DFT results

At the PBEsol level, BiAgCs₂Cl₆ double perovskite shows a bulk modulus of 30 GPa.

At the PBEsol level, half-Heusler NbFeBi in F-43m shows a bulk modulus of 164 GPa.

According to PET-OMAD-S (machine-learned potential), BAlN₂ in P4̄m2 has a bulk modulus of 261 GPa.

At the PET-OMAD-S (machine-learned potential) level, ZrCo₂Si₂ in Fmmm shows a bulk modulus of 182 GPa.

According to PET-OMAD-S (machine-learned potential), Tl₃Lu in Pm3̄m has a bulk modulus of 45 GPa.

At the PBEsol level, Na₄HI₃ in Pm3̄m shows a bulk modulus of 17 GPa.

At the MACE-MPA-0 (machine-learned potential) level, VTiSi₂ in P4/mmm shows a bulk modulus of 114 GPa.

At the PBEsol level, In4SbP3 in P-43m shows a bulk modulus of 58 GPa.